Computed values

- ZnGeN2 (R-3m): DFT (PBEsol) electron band mass 0.43 m_e
- hexagonal LiNa₂Sb (P6₃/mmc): DFT (r2SCAN) electron band mass 0.16 m_e
- trigonal CdHfN₂ (P3m1): hybrid DFT (HSE06) electron band mass 0.25 m_e
- monoclinic HfO₈Sn₂Zr (C2): optB86b-vdW electron band mass 0.45 m_e
- tetragonal Al₄As₂PSb (P-42m): DFT (PBEsol) electron band mass 0.18 m_e
- Hg3Al3S3IBr2 (P31m): DFT (r2SCAN) electron band mass 0.28 m_e
- monoclinic Al₃InS₄Se₂ (Cm): DFT (LDA) electron band mass 0.30 m_e
- monoclinic CoS₄Sb (C2/m): LMBJ electron band mass 0.86 m_e
- tetragonal InO₂SY (P4mm): DFT (r2SCAN) electron band mass 0.27 m_e
- rhombohedral Cl₆CsNa₂Y (R3): DFT (PBEsol) (remark: doubtful) electron band mass 0.82 m_e
- corundum Ir₂O₃: hybrid DFT (HSE06) electron band mass 1.85 m_e
- monoclinic Cd₂K₂SnTe₄ (C2/m): DFT (LDA) electron band mass 0.26 m_e
- monoclinic BaBiCuTe₃ (P2₁/m): AK13 electron band mass 0.41 m_e
- rhombohedral AuHRb₂ (R-3m): MS1 (remark: doubtful) electron band mass 0.41 m_e
- tetragonal CaN₂Sn (I-42d): SOGGA electron band mass 0.23 m_e
- SrCa3S4 (Cmmm): DFT (PBEsol) (remark: doubtful) electron band mass 0.40 m_e
- monoclinic BrIIn₂Te₂ (Cm): rVV10 electron band mass 0.22 m_e
- tetragonal GaLaLi₂O₄ (I-42m): DFT (PBEsol) electron band mass 0.52 m_e
- trigonal CaO₆PbS (P312): DFT (PBEsol) electron band mass 0.42 m_e
- rhombohedral AlNaSe₂ (R-3m): DFT (PBEsol) electron band mass 0.35 m_e
- tetragonal CuH₄NS₄W (I-4): r2SCAN+D3(BJ) electron band mass 2.38 m_e
- monoclinic BiI₂PSe₂ (Pm): r2SCAN+D3(BJ) electron band mass 0.28 m_e
- monoclinic Ag₂SeTe₃Y₂ (Cm): TASK electron band mass 0.53 m_e
- tetragonal BGa₂In₂N₅ (I-4m2): DFT (r2SCAN) electron band mass 0.14 m_e